Computed values

| crystal | space group | case | method | density of states within about 0.4 eV of the Fermi level [states/eV per atom] |
|---|---|---|---|---|
| TiAl2 | I41/amd | Li substituting for Ti, 1 in 8 | r²SCAN | 0.407 |
| Nb3Ir | Pm-3n | Rh substituting for Nb, 1 in 24 | r²SCAN+SOC | 0.703 |